When VF2 [P42/mnm] is calculated with a test of r2SCAN+U+rVV10's magnetic order (no splitting calculated), the HSE06 mean altermagnetic band splitting is 0.000 eV.
We ran a study of an altermagnet's splitting in HSE06 (with r2SCAN+U's k-mesh correction) on iron(III) niobate [I4_1md, #109] (remark: from a coarse k-mesh) and found that its HSE06 mean altermagnetic band splitting is 0.111 eV.
When Cl4MnNa2 [P4_2/mmc, #131] is calculated with a study of an altermagnet's splitting in HSE06 (with r2SCAN+U's k-mesh correction) (remark: from a coarse k-mesh), the HSE06 mean altermagnetic band splitting is 0.020 eV.
When Cu2O4P [C2/c, #15] is calculated with a test of r2SCAN's magnetic order (no splitting calculated), the HSE06 mean altermagnetic band splitting is 0.000 eV.
When BrCl3MgMn [Cc, #9] is calculated with a study of an altermagnet's splitting in HSE06 (with r2SCAN+U+rVV10's k-mesh correction), the HSE06 mean altermagnetic band splitting is 0.072 eV.
We ran a test of r2SCAN+rVV10's magnetic order (no splitting calculated) on Cd4MnSe5 [I-4, #82] and found that its HSE06 mean altermagnetic band splitting is 0.000 eV.
We ran a study of an altermagnet's splitting in HSE06 (with r2SCAN+U's k-mesh correction) on AsFeMnO6 [P-42_1m, #113] (remark: from a coarse k-mesh) and found that its HSE06 mean altermagnetic band splitting is 0.130 eV.
When F6MnNaV [P4_2nm, #102] is calculated with a test of r2SCAN+U's magnetic order (no splitting calculated), the HSE06 mean altermagnetic band splitting is 0.000 eV.
We ran a test of r2SCAN's magnetic order (no splitting calculated) on CaGeO5Os [C2/c, #15] and found that its HSE06 mean altermagnetic band splitting is 0.000 eV.
We ran a study of an altermagnet's splitting in HSE06 (with r2SCAN+U's k-mesh correction) on F4LiMo [P2_1/c, #14] and found that its HSE06 mean altermagnetic band splitting is 0.016 eV.
When Cr2F10Li2Mn [P4_2nm, #102] is calculated with a test of r2SCAN+U's magnetic order (no splitting calculated), the HSE06 mean altermagnetic band splitting is 0.000 eV.
When F8Fe2Mn3O2 [P2_1, #4] is calculated with a test of r2SCAN+U's magnetic order (no splitting calculated), the HSE06 mean altermagnetic band splitting is 0.000 eV.
When Mg4Ni2O8Si [I4/mmm, #139] is calculated with a study of an altermagnet's splitting in HSE06 (with r2SCAN+U's k-mesh correction) (remark: from a coarse k-mesh), the HSE06 mean altermagnetic band splitting is 0.068 eV.
When CdI2-type manganese iodide is calculated with a test of r2SCAN+U+rVV10's magnetic order (no splitting calculated), the HSE06 mean altermagnetic band splitting is 0.000 eV.
We ran a study of an altermagnet's splitting in HSE06 (with r2SCAN's k-mesh correction) on FeH2InO4 [Cc, #9] and found that its HSE06 mean altermagnetic band splitting is 0.054 eV.
When AgMgPt2O6 [Cmmm] is calculated with a test of r2SCAN's magnetic order (no splitting calculated), the HSE06 mean altermagnetic band splitting is 0.000 eV.